Simulation summary

beta-Ni2As2O7 (C2/m) by r2SCAN+U → shear modulus G 55.0 GPa, modulus of elasticity 145 GPa, Poisson's ratio ν 0.32, theoretical density 4.93 g/cm³, bulk modulus of elasticity 131 GPa, universal elastic anisotropy index 0.43
YGeS (P4/nmm) by r²SCAN → real part ε1 of the complex permittivity for 633 nm light -3.0, dielectric loss factor ε″ at 633 nm wavelength 5.0
YTi5 (P-62m) by r²SCAN → real part ε1 of the complex permittivity for 633 nm light 3.6, dielectric loss factor ε″ at 633 nm wavelength 28
Pd3PtGe4 (Pm) by r²SCAN → stiffness coefficient c44 65.2 GPa, stiffness coefficient c55 85.7 GPa, stiffness coefficient c66 73.2 GPa, stiffness coefficient c15 0.3 GPa, stiffness coefficient c25 1.7 GPa, stiffness coefficient c35 1.0 GPa
chalcopyrite BeSiAs2 by r²SCAN → highest As NQR frequency 70.2 MHz
Ag4Al7 (C2/m) by r²SCAN → Ag–Al nearest-neighbor distance 2.74 Å, first-neighbor distance r(Al–Al) 2.74 Å
La2ScAl2 (P4/mbm) by r²SCAN → Vzz at the La nucleus 9.35 ×10²¹ V/m², La quadrupolar asymmetry parameter ηQ 0.41, absolute value of the nuclear quadrupole coupling constant of lanthanum 46.6 MHz, highest La NQR frequency 9.81 MHz, Vzz at the Sc nucleus 4.06 ×10²¹ V/m², Sc quadrupolar asymmetry parameter ηQ 0.00
VNi15Si4 (P4/mmm) by r²SCAN → Drude plasma frequency 1.86 eV, rms Fermi velocity ⟨v_F²⟩^(1/2) 2.42 ×10⁵ m/s, ρ0λ product 37.2 ×10⁻¹⁶ Ω m², smallest intraband plasma frequency 1.30 eV, largest principal plasma frequency 2.08 eV, resistivity–mean free path product along the best axis 29.0 ×10⁻¹⁶ Ω m²